{"compound": "Cs2 Cu1 Nb1 Se4", "space_group": "Fddd", "method": "vdW-DF3-opt2", "calculated direct band gap [eV]": 1.99}